First-principles data

Crystal; Space group; System; Method; Result
Ca2AuAl7; P4mm; -; r2SCAN; density of electronic states g(E) within roughly 0.2 eV on either side of the Fermi level 0.221 states/eV per atom
Hf3Zn2In; P4/mmm; -0.5% uniaxial strain along [001]; WC; density of electronic states g(E) within roughly 0.2 eV on either side of the Fermi level 0.775 states/eV per atom
PtAu₂; C2/m, monoclinic; uniaxial [100] strain of +1.2%; r2SCAN; "density of electronic states g(E) within roughly 0.2 eV on either side of the Fermi level 0.452 states/eV per atom; strain-induced change in total energy 0.327 meV atom⁻¹; tension-positive uniaxial stress 0.711 GPa"
Ti₅Co; Cmmm, orthorhombic; -; AM05; density of electronic states g(E) within roughly 0.2 eV on either side of the Fermi level 1.375 states/eV per atom
C11b Cr₂Al; -; uniaxial [100] strain of +2%; SCAN; "density of electronic states g(E) within roughly 0.2 eV on either side of the Fermi level 0.737 states/eV per atom; ⟨vF⟩ 3.171 10⁵ m/s; strain-induced change in total energy 4.796 meV atom⁻¹; tension-positive uniaxial stress 5.940 GPa"
Zr₂S₃Te; Pm, monoclinic; -; BEEF-vdW; density of electronic states g(E) within roughly 0.2 eV on either side of the Fermi level 0.099 states/eV per atom
AuCuIn₄; P4/mmm, tetragonal; (110) plane strained biaxially by +1%; r2SCAN; "density of electronic states g(E) within roughly 0.2 eV on either side of the Fermi level 0.327 states/eV per atom; strain-induced change in total energy 1.387 meV atom⁻¹; mean in-plane normal stress in the tension-positive convention 1.077 GPa"
Ge₂NiH₆; P3̄m1, trigonal; -; rVV10; density of electronic states g(E) within roughly 0.2 eV on either side of the Fermi level 0.250 states/eV per atom
HfPt3Zr4N2; Fmmm; -; HSE06; density of electronic states g(E) within roughly 0.2 eV on either side of the Fermi level 0.669 states/eV per atom
HfSe; P-6m2; -; SCAN; density of electronic states g(E) within roughly 0.2 eV on either side of the Fermi level 0.070 states/eV per atom
RuCoNiAl₃; P3m1, trigonal; -; LDA; density of electronic states g(E) within roughly 0.2 eV on either side of the Fermi level 0.449 states/eV per atom
ZrVCSi; P3̄m1, trigonal; same cell size and shape as TiVCSi; rVV10; density of electronic states g(E) within roughly 0.2 eV on either side of the Fermi level 0.413 states/eV per atom